Simulation summary

[DD-r2SCAN] alpha-quartz SiO2 (P3221), C on Si's site next to Sn on Si's site, in its lowest form at each charge (remark: not checked against measurements): algebraically smallest eigenvalue of Pij, the elastic dipole tensor, in the 0 charge state (positive if the crystal expands) = -8.3 eV, median of the three elastic dipole tensor eigenvalues for the defect with charge 0 (positive when the crystal tends to expand) = -3.7 eV, largest principal value of the elastic dipole tensor in charge state 0 (positive for lattice expansion) = 1.9 eV
[DD-r2SCAN] hafnium zirconate (HfZrO₄) (Pc, #7), complex formed by substitutional Y on the Hf site and substitutional Ta on the Hf site (YHf–TaHf), an ordered alloy, in its lowest form at each charge (remark: the supercell may bias an open shell's anisotropy; not checked against measurements): lowest principal elastic dipole moment at charge -1 and EF = Ev (positive sign: defect expands the lattice) = 5.0 eV, intermediate principal value of the elastic dipole tensor (positive = expansive) for charge state -1, Fermi level at the VBM = 7.7 eV, highest elastic dipole principal value for the defect with charge -1, Fermi level at the top of the valence band (expansion positive) = 11.4 eV
[HSEsol] monoclinic HfO2 (P21/c), F on O's site next to Y on Hf's site, in its lowest form at each charge (remark: not checked against measurements): algebraically smallest eigenvalue of Pij, the elastic dipole tensor, in the 0 charge state (positive if the crystal expands) = 5.3 eV, median of the three elastic dipole tensor eigenvalues for the defect with charge 0 (positive when the crystal tends to expand) = 8.5 eV, largest principal value of the elastic dipole tensor in charge state 0 (positive for lattice expansion) = 12.3 eV
[r²SCAN] 4H-carborundum, complex formed by substitutional N on the C site and substitutional Be on the Si site (NC–BeSi), in its lowest form at each charge (remark: not checked against measurements): lowest principal elastic dipole moment at charge -1 and EF = Ev (positive sign: defect expands the lattice) = -7.5 eV, intermediate principal value of the elastic dipole tensor (positive = expansive) for charge state -1, Fermi level at the VBM = -7.5 eV, highest elastic dipole principal value for the defect with charge -1, Fermi level at the top of the valence band (expansion positive) = -1.0 eV
[DD-r2SCAN] sapphire (aluminum(III) oxide), complex formed by substitutional Cl on the O site and substitutional C on the Al site (ClO–CAl), in its lowest form at each charge (remark: not checked against measurements): lowest principal elastic dipole moment at charge +2 and EF = Ev (positive sign: defect expands the lattice) = 6.2 eV, intermediate principal value of the elastic dipole tensor (positive = expansive) for charge state +2, Fermi level at the VBM = 16.0 eV, highest elastic dipole principal value for the defect with charge +2, Fermi level at the top of the valence band (expansion positive) = 48.8 eV
[r²SCAN] rhombohedral perovskite lanthanum aluminium oxide, complex formed by a H interstitial and substitutional N on the O site (Hᵢ–N_{O}), in its lowest form at each charge (remark: rough, as the host's stress is far from linear; not checked against measurements): algebraically smallest eigenvalue of Pij, the elastic dipole tensor, in the 0 charge state (positive if the crystal expands) = 2.9 eV, median of the three elastic dipole tensor eigenvalues for the defect with charge 0 (positive when the crystal tends to expand) = 5.9 eV, largest principal value of the elastic dipole tensor in charge state 0 (positive for lattice expansion) = 10.9 eV